[DFT-PBEsol] monoclinic Cu2HgSSiTe3 [Cm]: energy of mixing from Cu2HgSiTe4 and Cu2HgSiS4 in the I-42m structure = 21.21 meV/atom
[DFT (r2SCAN)] orthorhombic Cu2HgS2SiTe2 [Fmm2]: energy of mixing from Cu2HgSiTe4 and Cu2HgSiS4 in the I-42m structure = 46.02 meV/atom